Simulation summary

hydroxylated monoclinic HfO2(-111), with 2.3 terminal OH and 2.3 bridging OH per nm², I atom (bonded to C, and to Hf of the surface) of intact adsorbed EtI, coverage 0.76 per nm² | r2SCAN ΔSCF on r2SCAN+rVV10 geometries (remark: its lab check passed, but had no case like this) | BE(I 3d5/2) relative to E$_{vac}$ of the surface prior to adsorption (single-line experimental calibration): 625.99 eV
amorphous SiO2 with 4.1 OH per nm², I atom (bonded to Hf; I-Hf 2.82 Å; one of 2 alike) of intact adsorbed HfI4, coverage 0.69 per nm² | HSE06 ΔSCF on r2SCAN+rVV10 geometries (remark: its lab check passed, but had no case like this; one small patch, and a learned potential made the glass; the surface is metastable, as it has a lower form) | BE(I 3d5/2) relative to E$_{vac}$ of the surface prior to adsorption (single-line experimental calibration): 624.23 eV
bare α-Al$_2$O$_3$ (0001) substrate, I atom (bonded to Si) of intact adsorbed SiH2I2, coverage 0.73 per nm² | r2SCAN ΔSCF on r2SCAN+rVV10 geometries (remark: its lab check passed, but had no case like this; at best metastable, as a reacted form is lower) | BE(I 3d5/2) relative to E$_{vac}$ of the surface prior to adsorption (single-line experimental calibration): 625.27 eV
clean NiAl(110) surface, I atom (bonded to 2 Ni and Al of the surface; one of 3 alike) of reacted SiI4 (split into Si (on Al and Ni) and 4 × I (on Al and Ni)), coverage 1.08 per nm² | PBEsol ΔSCF on r2SCAN+rVV10 geometries (remark: its lab check passed, but had no case like this; other products may be lower) | binding energy of the I 3d5/2 photoemission line (zero at the Fermi level, calibrated using one measured line): 619.95 eV
p(2×2) asymmetric-dimer reconstruction of clean Si(100), I atom (in I3Ti; bonded to Ti) of reacted TiI4 (split into I3Ti (on Si) and I (on Si)), coverage 0.85 per nm² | r2SCAN ΔSCF on r2SCAN+rVV10 geometries (remark: its lab check passed, but had no case like this; other products may be lower; less sure, as electrons probably drifted into a level that the hole pulls down) | BE(I 3d5/2) relative to E$_{vac}$ of the surface prior to adsorption (single-line experimental calibration): 624.60 eV
bare Cu(111), I atom (bonded to Zr, and to 3 Cu of the surface; one of 2 alike) of intact adsorbed ZrI4, coverage 1.14 per nm² | PBEsol ΔSCF on r2SCAN+rVV10 geometries (remark: its lab check passed, but had no case like this) | binding energy of the I 3d5/2 photoemission line (zero at the Fermi level, calibrated using one measured line): 619.83 eV
Ru(0001) surface with a 1/4 ML p(2×2) oxygen adlayer in hcp hollow sites, I atom (bonded to Ti, and to Ru of the surface) of intact adsorbed TiI4, coverage 0.99 per nm² | RPBE ΔSCF on r2SCAN+rVV10 geometries (remark: its lab check passed, but had no case like this; partly dissociated, with a bond stretched by over 18%; at best metastable, as a reacted form is lower; a bond of the surface opens) | binding energy of the I 3d5/2 photoemission line (zero at the Fermi level, calibrated using one measured line): 619.41 eV
Ir(111), with a quarter layer of O in fcc hollows (2×2), I atom (bonded to Si, and to Ir of the surface) of intact adsorbed SiH2I2, coverage 0.98 per nm² | RPBE ΔSCF on r2SCAN+rVV10 geometries (remark: its lab check passed, but had no case like this; at best metastable, as a reacted form is lower) | binding energy of the I 3d5/2 photoemission line (zero at the Fermi level, calibrated using one measured line): 619.49 eV
clean RuAl(110) surface, I atom (bonded to 2 Ru of the surface) of reacted HI (split into I (on Ru) and H (on Ru)), coverage 1.00 per nm² | r2SCAN ΔSCF on r2SCAN+rVV10 geometries (remark: its lab check passed, but had no case like this; other products may be lower) | binding energy of the I 3d5/2 photoemission line (zero at the Fermi level, calibrated using one measured line): 619.50 eV